{"compound": "TlAsS2", "space_group": "P-1", "system": "sheet, 1 layer", "method": "rev-vdW-DF2", "reciprocal of the direction-averaged inverse hole effective mass [mₑ]": 1.819}
{"compound": "Zr3Nb2MoN6", "space_group": "P3m1", "system": "Ti substituting for Nb (site 2 of 2), 1 in 8", "method": "PET-OMat-S (machine-learned potential)", "ΔE_sub [eV]": -1.10}
{"compound": "Ru3CuAl4", "space_group": "#123", "system": "neutral O interstitial defect (O_i), 32-atom host supercell, chemical potentials taken from the elemental phases", "method": "r2SCAN+D3(BJ)-ATM", "defect formation enthalpy ΔH_f [eV]": -1.02}
{"compound": "(100) Nb4Au surface", "space_group": "#12", "system": "slab thickness = 20.2 Å", "method": "PET-MAD-S 1.6 (machine-learned potential)", "E_surf [J/m2]": 3.31}
{"compound": "CuH (cuprous hydride)", "space_group": "#186", "system": "(11-20) surface plane, slab thickness = 7.1 Å", "method": "LDA", "valence band maximum below the vacuum level [eV]": 4.80}
{"compound": "CoPTe", "space_group": "P21/c", "method": "LDA", "remark": "doubtful: it includes the strain energy of another functional's geometry", "formation energy from the elements [eV/atom]": -0.35}
{"compound": "(10-10) Sn2NiF6 surface", "space_group": "#147", "system": "slab thickness = 5.1 Å", "method": "r2SCAN", "valence band maximum below the vacuum level [eV]": 6.28}
{"compound": "Ga2Al3P3Sb2", "space_group": "#8", "system": "Zn incorporated on the Ga sublattice (ZnGa) (site 1 of 2), 1 of 6 replaced", "method": "PBEsol", "ΔE_sub [eV]": 0.37}
{"compound": "NbZnGa", "space_group": "#129", "method": "PET-OMAD-S (machine-learned potential)", "elastic tensor component C44 [GPa]": 9.01, "Voigt-Reuss-Hill Poisson ratio ν_VRH": 0.368, "polycrystalline longitudinal sound velocity [km s⁻¹]": 4.769, "polycrystalline shear wave velocity [km s⁻¹]": 2.178, "θ_D from elastic constants [K]": 294.1}
{"compound": "CuBiSF2", "space_group": "#63", "method": "PET-MAD-S 1.6 (machine-learned potential)", "volume per atom [Å3/atom]": 17.5}
{"compound": "ZrTiI5Br", "space_group": "#8", "method": "PBEsol+SOC", "remark": "doubtful: it includes the strain energy of another functional's geometry", "enthalpy of mixing ΔH_mix from the Amm2 end members Zr2I5Br and Ti2I5Br [meV per atom]": -6.277}
{"compound": "delta′-Ti2N", "space_group": "I41/amd", "system": "V substituting for Ti, 5% V", "method": "BLYP", "DOS near E_F (about ±0.4 eV) [states/eV per atom]": 0.532}
{"compound": "CdHgZn2Se4", "space_group": "#1", "system": "neutral Cd on the Hg site (CdHg), 32-atom host supercell, chemical potentials taken from the elemental phases", "method": "rMS-RPBEl", "remark": "doubtful: it includes the strain energy of another functional's geometry", "defect formation enthalpy ΔH_f [eV]": -0.82}
{"compound": "(100) CdSnWO6 surface", "space_group": "#102", "system": "slab thickness = 7.3 Å", "method": "r2SCAN+rVV10", "valence band maximum below the vacuum level [eV]": 7.69}
{"compound": "(110) PdNi2Sn4 surface", "space_group": "#12", "system": "slab thickness = 7.8 Å", "method": "r2SCAN", "average nearest-neighbor distance [Å]": 2.581, "z_max − z_min of the slab's atomic positions [Å]": 7.023, "smallest interatomic separation [Å]": 2.540}
{"compound": "(100) CaFeNiAs2 surface", "space_group": "#119", "system": "slab thickness = 4.0 Å", "method": "PBEsol+SOC", "remark": "not the ground state", "net magnetization [μB/atom]": 0.45}
{"compound": "Li2CaHfF8", "space_group": "#82", "system": "Se incorporated on the F sublattice (SeF) (next to 1 Hf and 1 Li), 1 of 32 replaced", "method": "HSE06", "ΔE_sub [eV]": 6.97}
{"compound": "LaAgCdP2", "space_group": "#156", "system": "neutral P on the Cd site (PCd), 30-atom host supercell, chemical potentials taken from the elemental phases", "method": "HSE06", "remark": "doubtful: it includes the strain energy of another functional's geometry", "defect formation enthalpy ΔH_f [eV]": 2.88}
{"compound": "Co2PdNi", "space_group": "#187", "method": "HSE06", "DOS near E_F (about ±0.2 eV) [states/eV per atom]": 0.351, "spin polarization P close to the Fermi level [%]": -36.46, "maximum spin magnetic moment on a single atom [Bohr magnetons]": 2.159}
{"compound": "ZrSe2Br2", "space_group": "#2", "system": "isolated sheet, layer number N = 1", "method": "rVV10", "formation energy from the elements [eV/atom]": -1.18}
{"compound": "PtN2", "space_group": "Pa-3", "system": "Mn substituting for Pt, 1 in 16", "method": "r2SCAN+rVV10", "total spin moment per cell [Bohr magnetons]": 3, "maximum spin magnetic moment on a single atom [Bohr magnetons]": 3.018}
{"compound": "CrAlSe3", "space_group": "#11", "method": "PBEsol+U+SOC", "reciprocal of the direction-averaged inverse hole effective mass [mₑ]": 0.542, "maximum spin magnetic moment on a single atom [Bohr magnetons]": 3.261, "largest orbital moment magnitude on any atom [Bohr magnetons]": 0.008}
{"compound": "IrRh3", "system": "slab model of the (111) surface, with a thickness of about 11 Å", "method": "PBEsol", "DOS near E_F (about ±0.2 eV) [states/eV per atom]": 1.460}
{"compound": "Sn2GeSSe5", "space_group": "Cm", "method": "r2SCAN+D3(BJ)", "volume per atom [Å3/atom]": 24.7}